Computed values

At the r2SCAN level, Ca2MgP2 (Cmc21) shows a density of 2.34 g/cm³, an energy above competing phases of -9 meV/atom and a cohesive energy of 3.78 eV/atom.
At the LDA level, MgMnSe<sub>2</sub> (I-42d, no. 122) shows a net magnetic moment of 0.0 μB per atom.
At the r2SCAN level, Cs<sub>2</sub>SeO<sub>4</sub> (Pnma, no. 62) shows a net magnetic moment of 0.0 μB per atom.
At the r2SCAN level, PbPtF6 (R-3m) shows a shear modulus of 21 GPa and a Young's modulus of 57 GPa.
According to r²SCAN+rVV10, K<sub>2</sub>Ga<sub>3</sub> (I4/mmm, no. 139) has a volume of 27 Å³ per atom.
At the r2SCAN level, NaInPb<sub>2</sub> (P4/mmm, no. 123) shows a formation energy of -0.2 eV per atom.
According to r²SCAN+U+rVV10, InF<sub>3</sub> (R-3c, no. 167) has a formation energy of -2.8 eV per atom. In the lab, it shows a formation enthalpy of -1189.9 kJ/mol (298 K).
According to r²SCAN+rVV10, NaAu<sub>3</sub>Tl<sub>2</sub>As<sub>2</sub> (R3m, no. 160) has a density of 10.15 g/cm³ and a cohesive energy of 3.09 eV/atom.
At the r2SCAN level, ZrBeSi (I4<sub>1</sub>md, no. 109) shows a net magnetic moment of 0.0 μB per atom.
According to r2SCAN, Cs2NaGaBr6 (Fm-3m) has a formation energy of -1.6 eV per atom.
According to r2SCAN, Ba2NiNbO6 (R-3m) has a formation energy of -2.7 eV per atom.
According to r2SCAN, BaAuAs (P6<sub>3</sub>/mmc, no. 194) has a density of 8.22 g/cm³, an energy above competing phases of -148 meV/atom, a cohesive energy of 3.86 eV/atom and a states at Fermi level of 0.04 per eV per atom.